compound & system & functional & remark & net Ru growth per cycle (400 °C) [atoms/nm²] \\
\hline
thermal ALD cycle RuCp2/purge/NH$_{3}$/purge for Ru growth on Ru(10-11) & doses: 10 Pa for 2 s then 100 Pa for 10 s, with 5 s purges & a mean-field microkinetic model on optB88-vdW//rev-vdW-DF2 (worse than guessing on published processes) & this model missed its lab check; the model has no sink for the precursor's carbon, so any that stays limits growth; self-limited growth, with solid C favoured & 1.1 \\